Within DFT-PBE, TiHfCN (P4/mmm) (+2% biaxial strain in the (001) plane, other dimensions held) is found to have a density of states within about 0.2 eV of the Fermi energy of 0.295 states/eV per atom, a mean Fermi velocity ⟨v_F⟩ of 6.652 10⁵ m/s, an energy difference ΔE with respect to the unstrained lattice of 17.75 meV per atom and a ⟨σ_∥⟩ (tension positive) of 12.11 GPa. Within DFT-r2SCAN, cubic perovskite SrFeO3 (Pm-3m) is found to have a density of states within about 0.2 eV of the Fermi energy of 0.162 states/eV per atom, a spin polarization near the Fermi level of 17.91 % and a largest on-site spin moment of 3.362 Bohr magnetons. Experiment gives SrFeO3 (Pm-3m) an ordered moment of 2.7 μB (perovskite, for Fe, 77 K, helical spin structure). K2Mg5Sn3 (I4/mmm) was studied in DFT (LDA) (remark: doubtful), where its density of states within about 0.2 eV of the Fermi energy equals 0.210 states/eV per atom. Ag3Cu2NiSn2 (Pmm2) (-1.5% biaxial strain in the (010) plane) was studied in MS2, where its density of states within about 0.2 eV of the Fermi energy equals 0.345 states/eV per atom. Within DFT-PBEsol, Hf2ZrTi2N5 (Imm2) (+2% biaxial strain in the (001) plane) is found to have a density of states within about 0.2 eV of the Fermi energy of 0.371 states/eV per atom, an energy difference ΔE with respect to the unstrained lattice of 13.79 meV per atom and a ⟨σ_∥⟩ (tension positive) of 10.07 GPa. Within DFT-r2SCAN, Pt4GeSi3 (Pm) is found to have a density of states within about 0.2 eV of the Fermi energy of 0.214 states/eV per atom. Within DFT-PBE, InAuSe (P4/mmm) (remark: doubtful) is found to have a density of states within about 0.2 eV of the Fermi energy of 0.507 states/eV per atom and a mean Fermi velocity ⟨v_F⟩ of 6.368 10⁵ m/s. Sn3Ge7 (R3m) was studied in AM05 (remark: doubtful), where its density of states within about 0.2 eV of the Fermi energy equals 0.056 states/eV per atom. Within PW91, ScMn2Sb2 (P-3m1) (-2.4% biaxial strain in the (0001) plane) is found to have a density of states within about 0.2 eV of the Fermi energy of 0.936 states/eV per atom and a largest on-site spin moment of 3.206 Bohr magnetons. Ni3Al4 (C2/m) was studied in WC, where its density of states within about 0.2 eV of the Fermi energy equals 0.504 states/eV per atom. A two-dimensional crystal of HfSnSe2Te2 (+3% biaxial strain in its plane) was studied in DFT (LDA), where its density of states within about 0.2 eV of the Fermi energy equals 0.285 states/eV per atom. Ti2SiGe (C2/m) (+5.4% shear strain between [001] and [010]) was studied in DFT-PBEsol, where its density of states within about 0.2 eV of the Fermi energy equals 0.558 states/eV per atom, its energy difference ΔE with respect to the unstrained lattice equals 6.523 meV per atom and its shearing stress equals 2.871 GPa.